## Sr4H4I3Cl (Pmm2)
r2SCAN+rVV10 results
G: 18.3 GPa
Young's modulus of elasticity: 45.4 GPa

## CsBrF2 (C2/m)
r2SCAN+rVV10 results
G: 10.6 GPa
Young's modulus of elasticity: 27.5 GPa

## orthorhombic molybdenum nickel boride
r²SCAN results
G: 195.4 GPa
Young's modulus of elasticity: 486 GPa

## CeBaN2 (P63/mmc)
r²SCAN results
G: 43.6 GPa
Young's modulus of elasticity: 116 GPa

## lithium hexafluorosilicate (P-31m), without spin polarization
r²SCAN results
G: 49 GPa
Young's modulus of elasticity: 120 GPa

## UMgBa2O6 (Fm-3m)
r²SCAN results
G: 62 GPa
Young's modulus of elasticity: 158 GPa

## Hg4RhLi3 (Im-3m)
r²SCAN results
G: 28 GPa
Young's modulus of elasticity: 75 GPa

## NaLi(N3)2 (C2/m)
r2SCAN+rVV10 results
G: 13 GPa
Young's modulus of elasticity: 34.8 GPa

## NaIn (Fd-3m)
r²SCAN results
G: 17 GPa
Young's modulus of elasticity: 43 GPa

## Sn2ScCsO6 (P2/m)
r2SCAN+rVV10 results
G: 33.5 GPa
Young's modulus of elasticity: 85.9 GPa

## GaCsS2-mC16 (C2/c)
r2SCAN+rVV10 results
G: 9.1 GPa
Young's modulus of elasticity: 23.4 GPa

## cubic ruthenium ditelluride
r²SCAN results
G: 85 GPa
Young's modulus of elasticity: 207 GPa